Calculated properties

[DFT-PBEsol] tetragonal CsAgCl2(1 0 0), 12.4 Å slab: calculated smallest direct gap = 2.614 eV
[DFT-PBEsol] Sc-Pt-Al compound ScPt3Al2 (P63/mmc, #194): enthalpy of formation = -1.16 eV per atom
[SevenNet-0 (machine-learned potential)] HfZrTi4N6 (P3m1), C substituting for N (site 2 of 6), 1 in 24: ΔE_sub = 1.64 eV
[DFT-PBEsol] Ga2B4As3Sb3 (P3m1, #156), neutral V_Ga (next to 4 As), 36 atoms/cell: calculated ε(lowest unoccupied) − ε(highest occupied) = 0.000 eV
[DFT-PBEsol] magnesium yttrium nickel silicide (MgYNi2Si2) (P-3m1, #164), (11-20) surface, 8.1 Å slab: work function = 4.20 eV
[DFT-PBEsol] Fe-Co compound FeCo4 (I4/m, #87), (1 1 0) surface, 8.8 Å slab: γ_surf = 2.90 J/m^2
[DFT (LDA)] thallium indium selenide (TlInSe), film with its surfaces parallel to the (100) planes, about 11 Å thick, orientation given in the ordered crystal's axes, with cesium in place of the outermost thallium: ionization potential = 2.36 eV
[PBEsol+D3] NiAs-type aluminum monophosphide, Hg_Al, 1 of 18 replaced: D(E) averaged from about 0.4 eV below to about 0.4 eV above EF = 0.238 states/eV per atom
[DFT-r2SCAN] Sr-Pd-In-Sn compound Sr2Pd3InSn4 (P-4m2, #115), neutral V_Sn (site 3 of 3), 30 atoms/cell: D(E) averaged from about 0.4 eV below to about 0.4 eV above EF = 0.457 states/eV per atom
[PBEsol+DMFT] Hf-V-Zn compound Hf2VZn (P4/mmm, #123), (1 1 0) surface, 6.9 Å slab: long-time d-shell moment in the paramagnet (maximum over sites) = 1.581 Bohr magnetons, largest instantaneous d-shell magnetic moment = 2.417 Bohr magnetons, quasiparticle mass enhancement 1/Z = 1.928
[DFT-HSE06] silver aluminum gallium telluride (Ag4AlGa3Te8) (P1, #1): average nearest-neighbor distance around Al (CN = 4) = 2.636 Å
[DFT (LDA)] Ga2Al2P3As (Pm, #6), neutral Ga_Al (next to 2 As and 2 P), 32-atom simulation cell, with respect to the elemental phases (remark: doubtful: it includes the strain energy of another functional's geometry): defect formation enthalpy ΔHf = 0.38 eV
[OFR2] Y-Ag-Al compound YAgAl (P-6m2, #187): calculated Eg = 0.00 eV
[HSE12s] MnPdO4 (P21/c), Pt substituting for Pd, 1 in 6: calculated largest gap near EF = 1.487 eV, calculated ε(lowest unoccupied) − ε(highest occupied) = 1.487 eV, total spin magnetic moment of the cell = 0.000 Bohr magnetons, largest local magnetic moment (spin contribution) = 2.765 Bohr magnetons
[DFT-HSE06] La4Zr3O12 (R-3), neutral La-on-Zr antisite (site 2 of 2), 38-atom cell, from the pure elements (remark: doubtful: it includes the strain energy of another functional's geometry): defect formation enthalpy ΔHf = 4.48 eV
[DFT-PBEsol] SnGe4 (I41/a): D(E) averaged from about 0.4 eV below to about 0.4 eV above EF = 0.050 states/eV per atom
[rSCAN] AgHS (C2/m, #12), neutral V_Ag, 24 atoms/cell: calculated largest gap near EF = 1.154 eV, calculated ε(lowest unoccupied) − ε(highest occupied) = 0.000 eV
[MS1] Ca-Ir-Al-Ga compound Ca6Ir6AlGa2 (Immm, #71) (remark: doubtful: it includes the strain energy of another functional's geometry): enthalpy of formation = -0.48 eV per atom
[DFT (LDA)] Ti-W-Al compound TiWAl6 (C2/m, #12): D(E) averaged from about 0.4 eV below to about 0.4 eV above EF = 0.305 states/eV per atom
[DFT (LDA)] WSnS2Se2 (Cm, #8), 2D form, layer number N = 1: D(E) averaged from about 0.2 eV below to about 0.2 eV above EF = 0.301 states/eV per atom
[DFT-r2SCAN] Ti-Nb-Mo-Fe compound Ti4NbMo3Fe4 (P2/m, #10): enthalpy of formation = 0.10 eV per atom
[HSE06+D3(BJ)] CdI2-type SiS2 (P-3m1): calculated largest gap near EF = 2.234 eV, calculated ε(lowest unoccupied) − ε(highest occupied) = 2.234 eV
[DFT-r2SCAN] GaAl5N4P2 (Cm, #8), neutral Al_P (site 2 of 2), 24 atoms/cell: mean radial displacement of the defect's first coordination shell (positive outward) = 0.093 Å, maximum change in position of a host atom = 0.298 Å
[BEEF-vdW] La6As3BiSb2 (C2/m, #12) (remark: doubtful: it includes the strain energy of another functional's geometry): enthalpy of formation = -1.30 eV per atom